the bond-breaking step RhCl(CO)2* → Rh(CO)2* + chlorine adatom on rhodium (111) with a preadsorbed CO density of 7.9 nm⁻² (1.01 nm² cell) was studied in rev-vdW-DF2 (remark: this method missed its lab check on clean surfaces' barriers; an adsorbed state may be short-lived; the barrier may be too high, as the path starts above the reactants' lowest state; the layer rearranges into a higher form than its reference, and a lower one may exist), where its energy barrier for the surface reaction from the adsorbed initial state equals 0.49 eV.

Within r2SCAN meta-GGA, an In atom (bonded to 6 O; 2.64 Å from the defect) at interstitial H (charge +1; as a hydroxyl; nearest metals Zn at 2.5 Å, In at 2.6 Å, In at 2.6 Å, In at 2.7 Å and Ga at 2.9 Å) in amorphous InGaZnO4 with a low mass density of 5.53 g cm⁻³ (remark: not checked against measurements; a learned potential made the glass; without the cell's charged background, about 0.2 eV higher per unit of positive charge; with the core hole its sign may differ) is found to have a ΔEB(In 1s, initial state) with respect to the pristine-film In average of 0.44 eV and an initial-state In 1s core-level shift (CLS) from the same atom's binding energy in the pristine structure of 0.42 eV.

An F atom (bonded to Hf of the surface) of reacted CF2 (split into CHF (with H from the slab, on O) and F (on Hf)) on hydroxylated m-HfO2(-111) with terminal and bridging OH coverages of 2.3 and 2.3 nm⁻² (coverage 0.76 per nm²) was studied in PBEsol ΔSCF on r²SCAN+rVV10 geometries (remark: not checked against measurements; other products may be lower), where its F 1s core-electron binding energy shift (ΔCEBE) relative to F bound to C in an isolated CF2 molecule equals -6.19 eV.

Within ωB97M-V//ωB97X-D3(BJ), the gas-phase dissociation HfCp2Br2⁻ → HfCpBr2 + Cp⁻ (remark: not checked against measurements) is found to have an E_diss at 0 K of 3.07 eV.

Within rev-vdW-DF2, Ti(cyclo[CCHCHCHCH])Cp adsorbed on N/Ti-terminated TiN(100) is found to have a Bader charge on the adsorbate (net) of -0.22 e, a work function change upon adsorption at one adsorbate per 1.34 nm² of -0.03 eV and a highest unscaled harmonic adsorbate frequency ω_max of 3166 1/cm.

The reaction O-H* + O-GaEt2* → (O)2GaEt* + C2H6 (later ligand exchange; following O-H* + GaEt3 → O-GaEt2* + C2H6; the grafted Ga is bonded to one O and one OH of the surface) on hydroxylated (0001) surface of α-Al2O3 with a bridging OH density of 15.3 nm⁻² (1.37 nm² cell) was studied in r²SCAN+rVV10 (remark: not checked against measurements), where its ΔE to the non-interacting products (reaction energy) equals -0.26 eV, its reaction energy including product desorption, at the best site found equals -0.83 eV, its reaction energy to the adsorbed products, before desorption equals -0.57 eV and its desorption energy E_des (gaseous product) equals 0.31 eV.

the thermal ALD cycle Ru(tmm)(CO)3 / purge / CH3CH(CH3)OH / purge for Ru on Ru(0001) (doses: 10 Pa for 2 s then 100 Pa for 10 s, with 5 s purges, tmm: trimethylenemethane) was studied in a mean-field microkinetic model on optB88-vdW//rev-vdW-DF2 (worse than guessing on published processes) (remark: this model missed its lab check; the model has no sink for the precursor's carbon, so any that stays limits growth; self-limited growth, with solid C favoured), where its net Ru growth per cycle at 300 °C equals 0.24 atoms/nm².

Within rev-vdW-DF2, the band of the O-H stretch of OH bonded to Ge (4 modes per cell) at the reacting site before the step O-H* + SiMe3(NMe2) → O-SiMe3* + HNMe2 on Ge(100)-(2×1) surface made up of H–Ge–Ge–OH dimers with all OH groups on one side of the row (1.3 nm² cell) (remark: not checked against measurements) is found to have an IIR per cell (E ⊥ surface) of 60 km/mol.